compound  space group  case  theory  Fermi-level-referenced binding energy (BE) [eV]
Al<sub>8</sub>Mo<sub>3</sub>  C2/m  Mo 3d5/2 XPS peak  HSE06 hybrid DFT  226.03
NaCl-type lanthanum phosphide  -  P 2p3/2 XPS peak  HSE06 hybrid DFT  126.76
beta-lead dioxide  P4<sub>2</sub>/mnm  Pb 4f7/2 XPS peak  HSE06 hybrid DFT  133.45
α-MoSi2  I4/mmm  Mo 3d5/2 core level  HSE06 hybrid DFT  226.47
Ga4As3N  P-43m  N 1s core level  HSE06 hybrid DFT  396.21
ordered InSb<sub>0.5</sub>As<sub>0.5</sub>  P-4m2  Sb 3d5/2 XPS peak  HSE06 hybrid DFT  524.63
tetragonal tin monoxide  -  Sn 3d5/2 XPS peak  HSE06 hybrid DFT  483.55